crystal; case; functional; remark; result
OSG network (SiCOH) of composition Si30C10O55H30 with a third as many CH3 groups as silicon atoms; one H2O molecule, at the bottleneck of one simulation cell, centered 0.85 Å from the nearest atom of the unperturbed glass, shortest guest–host contact H···O 1.95 Å; r2SCAN+rVV10; "the glass is a bond-switching model; a lower path may be missing"; "diffusion jump length λ 1.4 Å; largest shift in position of a glass atom from before to after the hop 1.5 Å; ETS − E(shallower site) for that single hop at coarser settings 0.08 eV; activation energy for that single hop out of the deeper well (coarser computational settings) 0.10 eV"
regular Si-O bond near the interface of SiO2 on the polar faces of GaN; 1.3 Å into the amorphous SiO2 from interface 1, the Ga face, (0001), of GaN against SiO2, total charge 0, reaction: Si-O + H2O → Si-OH + H-O; r2SCAN; "one path at one site in one model; an end point may not be fully relaxed; the products have a lower arrangement; not checked against measurements"; ΔEFS vs. neutral site + H2O(g) -1.24 eV
clean tungsten (110) surface; "bis(ethylbenzene)molybdenum adsorbed on a full inhibitor layer of bis(dimethylamino)dimethylsilane (bound by SiMe2(NMe2)2 → SiC4H12N* + C2H6N*; 1.3 per nm²), less one molecule per cell,, 1.48 nm² supercell"; optB88-vdW//r2SCAN+rVV10; "not checked against measurements; a structure isn't fully relaxed; crowded by its periodic images"; ΔE_ads for the molecularly adsorbed state (negative = stable) -2.61 eV
unsupported 6-cation-layer HfO2 (110) slab cleaved from the tetragonal P42/nmc phase; reference cell for hkl: 3.6 × 3.6 × 5.2 Å, adsorbate loading per face: 3 H2O per 26 Å²; r2SCAN+rVV10; "not checked against measurements; some molecules are loosely bound and turn easily; sensitive to the arrangement of H; the k-mesh can miss a band edge"; "mean ionization potential (IP) of the top and bottom surfaces 5.97 eV; mean electron affinity of the two faces 0.88 eV; computed band gap Eg (counting any surface states) 5.09 eV"
wurtzite GaN with Gd on 33.3% of the cation sites; stress-free, one quasi-random Ga32Gd16N48 cell, single domain; r2SCAN+rVV10; this method missed its lab check; "d33 piezoelectric coefficient 14.1 pm/V; d31 piezoelectric coefficient -6.7 pm/V; d15 piezoelectric coefficient -6.9 pm/V; effective piezoelectric coefficient d33,f of a clamped film along c 7.08 pm/V"
CH2CCH2 on the mixed aluminum/iridium-terminated IrAl (110) surface; -; detailed balance with unit sticking on optB88-vdW//rev-vdW-DF2; the same calculation in rev-vdW-DF2 missed its lab check on binding energies; "log10(k_des/s⁻¹) at 200 °C 0.2; log10(k_des/s⁻¹) at 300 °C 3.3; log10(k_des/s⁻¹) at 400 °C 5.4"
the gas-phase silylation SiH2Cl2 + SiH4 → SiH3SiHCl2 + H2; -; PBE0-D3(BJ)//ωB97X-D3(BJ); not checked against measurements; heat of reaction ΔH at 298 K 5.0 kJ mol⁻¹
amorphous 2:3:1 indium-gallium-zinc oxide; "O atom (bonded to 2 In, 1 Ga and 1 Zn; 3.56 Å from the defect) at an O vacancy holding one H (charge -1; as H on metal; the missing O was bonded to 2 In, 1 Ga and 1 Zn; nearest metals In at 1.5 Å, In at 1.8 Å, In at 2.6 Å, In at 2.8 Å and Ga at 3.4 Å)"; r2SCAN; "not checked against measurements; a learned potential made the glass; metals trap two of the electrons, and in HSE06 such forms are almost never as stable as charge +1; without the cell's charged background, about 0.2 eV higher per unit of positive charge; with the core hole its sign may differ"; "initial-state ΔBE(O 1s) vs. the O mean in the defect-free film 0.45 eV; initial-state oxygen 1s core-electron binding energy minus that of the same atom without the defect 0.11 eV"
amorphous 2:2:1 indium-gallium-zinc oxide; "O atom (bonded to 2 In and 1 Ga; 3.05 Å from the defect) at interstitial H (charge -1; as H on metal; nearest metals Zn at 1.6 Å, In at 2.0 Å, In at 3.3 Å, Ga at 3.4 Å and In at 3.6 Å)"; LAK on r2SCAN geometries; "such values missed their lab check; a learned potential made the glass; usually not the lowest form at this charge; includes a lasting rearrangement of the glass"; electric quadrupole coupling constant C_Q of the O-17 nucleus 5.63 MHz
aluminum cluster (n = 3) on a bare TiN(100) substrate; lowest-energy structure lying parallel to the surface; r2SCAN+rVV10; -; "shortest intracluster Al–Al distance 2.80 Å; distance to the nearest surface N atom 1.94 Å; qB(cluster) 1.09 e; net spin magnetization of the cluster by Hirshfeld partitioning 0.0 μ_B; cluster–substrate binding energy excluding the relaxation of the detached cluster (positive = bound) 6.39 eV"
atomic H adsorbed on chlorinated rutile TiO2(110), with 2.6 terminal Cl and 2.6 bridging Cl per nm²; adsorbate density 0.87 nm^-2; r2SCAN+rVV10; "a self-trapped state could be lower; the gap nearly closes, so it's sensitive to the cell and method"; "surface distortion energy 1.43 eV; interaction energy of the strained adsorbate and surface in the distortion/interaction analysis -4.24 eV; dispersion component of the adsorption energy from the nonlocal correlation functional -0.04 eV; ΔE_ZPE on adsorption 0.30 eV; maximum harmonic frequency of the adsorbate 3431 cm^-1"
surface step CHCHCHCHCHO* + O* → CHCCHCHCHO* + OH* on the (110) face of molybdenum; -; rev-vdW-DF2; -; "transition-state C–H bond length for the bond being broken 1.57 Å; H-O bond length in the transition state (forming bond) 1.26 Å; rigid-slab imaginary frequency at the first-order saddle point, given as a positive number 1529 cm^-1; net atomic Bader charges summed over the adsorbate in the transition state -3.15 e; zero-point energy correction to the forward activation energy -0.21 eV"